Computed values

formula; space group; method; formation energy [eV/atom]
MgZn2O3; Imm2; r²SCAN+D3(BJ)-ATM; -2.05
Hf3C2; R3m; PBEsol; -0.81
Cd2Hg2ZnSe5; R3m; PET-MAD-S 1.6 (machine-learned potential); -0.56
FrScSe2; P6_3/mmc; HSE06; -1.73